With r2SCAN+U, we obtain for EuCu3O4 in Pm-3n a density of 7.43 g/cm³, an energy above competing phases of 32 meV/atom and a states at Fermi level of 0.50 per eV per atom.
With r²SCAN, we obtain for SmPdGe in Pnma a density of 8.99 g/cm³, an energy above competing phases of 28 meV/atom and a states at Fermi level of 0.55 per eV per atom.
Calculations on NiV2Te2O10 in P-1 with r²SCAN yield a density of 5.37 g/cm³, an energy above competing phases of -6 meV/atom and a cohesive energy of 4.90 eV/atom.
With r²SCAN, we obtain for Mg2HgS3 in Cmc21 a density of 4.03 g/cm³, an energy above competing phases of 31 meV/atom and a cohesive energy of 3.29 eV/atom.
Calculations on BaMnP2O7 in P-1 with r2SCAN+U yield a density of 4.16 g/cm³ and an energy above competing phases of -7 meV/atom.
With r²SCAN, we obtain for ScCuSi in Pnma a density of 4.87 g/cm³, an energy above competing phases of -42 meV/atom, a cohesive energy of 4.89 eV/atom and a states at Fermi level of 0.30 per eV per atom. Experimentally, it has a density of 4.81 g/cm³ (TiNiSi type, X-ray density, X-ray diffraction).
Calculations on aurihydrargyrumite (Au6Hg5) with r²SCAN yield a density of 16.19 g/cm³, an energy above competing phases of 14 meV/atom, a cohesive energy of 2.06 eV/atom and a states at Fermi level of 0.23 per eV per atom. Experiment gives it a density of 16.875 g/cm³ (hexagonal, in equilibrium with Hg, X-ray density).
With r²SCAN, we obtain for MnFe3Si4 in R3 a density of 6.25 g/cm³, an energy above competing phases of 24 meV/atom, a cohesive energy of 4.77 eV/atom and a states at Fermi level of 0.53 per eV per atom.